First-principles data

r2SCAN+U run on VHfO4 in P2/c finished: elastic constant (C44) = 92.1 GPa, elastic constant (C55) = 97.2 GPa, elastic constant (C66) = 99.1 GPa, elastic constant (C15) = 12.2 GPa, elastic constant (C25) = -8.8 GPa, elastic constant (C35) = -14.2 GPa
DFT (r2SCAN) run on PtSc2Si2 in C2/m finished: elastic constant (C11) = 221 GPa, elastic constant (C12) = 109 GPa, elastic constant (C13) = 95.8 GPa, elastic constant (C22) = 214 GPa, elastic constant (C23) = 72.4 GPa, elastic constant (C33) = 194 GPa
DFT (r2SCAN) run on Sc3RuIr2Ge3 in Amm2 finished: elastic constant (C11) = 241 GPa, elastic constant (C12) = 120 GPa, elastic constant (C13) = 116 GPa, elastic constant (C22) = 310 GPa, elastic constant (C23) = 114 GPa, elastic constant (C33) = 297 GPa
DFT (r2SCAN) run on TiCu3LiSe4 in P-43m finished: elastic constant (C11) = 83.1 GPa, elastic constant (C12) = 32.0 GPa, elastic constant (C44) = 20.2 GPa
DFT (r2SCAN) run on Er2BaSi3O10 in P2_1/m finished: elastic constant (C11) = 169 GPa, elastic constant (C12) = 74.7 GPa, elastic constant (C13) = 76.8 GPa, elastic constant (C22) = 144 GPa, elastic constant (C23) = 61.9 GPa, elastic constant (C33) = 236 GPa
DFT (r2SCAN) run on RuSrO3 in C2/m finished: elastic constant (C44) = 64.5 GPa, elastic constant (C55) = 74.6 GPa, elastic constant (C66) = 57.7 GPa, elastic constant (C15) = -0.2 GPa, elastic constant (C25) = -7.7 GPa, elastic constant (C35) = 28.2 GPa
DFT (r2SCAN) run on ordered Ba0.5Sr0.5Zn2 in Imm2 finished: elastic constant (C11) = 59.8 GPa, elastic constant (C12) = 20.1 GPa, elastic constant (C13) = 31.1 GPa, elastic constant (C22) = 66.0 GPa, elastic constant (C23) = 24.2 GPa, elastic constant (C33) = 43.7 GPa
DFT (r2SCAN) run on Sc4MgS5 in I4/m finished: elastic constant (C11) = 203 GPa, elastic constant (C12) = 57.7 GPa, elastic constant (C13) = 38.9 GPa, elastic constant (C33) = 226 GPa, elastic constant (C44) = 43.5 GPa, elastic constant (C66) = 57.7 GPa
DFT (r2SCAN) run on Ba2Pd3PtGa4 in P-4m2 finished: elastic constant (C11) = 111 GPa, elastic constant (C12) = 52.1 GPa, elastic constant (C13) = 65.8 GPa, elastic constant (C33) = 90.0 GPa, elastic constant (C44) = 30.9 GPa, elastic constant (C66) = 0.8 GPa
DFT (r2SCAN) run on Al2Au3Sr in Pnma finished: elastic constant (C11) = 130 GPa, elastic constant (C12) = 58.1 GPa, elastic constant (C13) = 65.2 GPa, elastic constant (C22) = 138 GPa, elastic constant (C23) = 54.4 GPa, elastic constant (C33) = 126 GPa
r2SCAN+rVV10 run on C20H16N4O16Yb2 in P-1 finished: elastic constant (C44) = 11.7 GPa, elastic constant (C55) = 27.2 GPa, elastic constant (C66) = 16.4 GPa, elastic constant (C14) = 8.2 GPa, elastic constant (C15) = 1.2 GPa, elastic constant (C16) = -5.9 GPa
DFT (r2SCAN) run on RbHSeO4 in P1 finished: elastic constant (C11) = 44.3 GPa, elastic constant (C12) = 7.5 GPa, elastic constant (C13) = 15.6 GPa, elastic constant (C22) = 34.7 GPa, elastic constant (C23) = 9.2 GPa, elastic constant (C33) = 37.4 GPa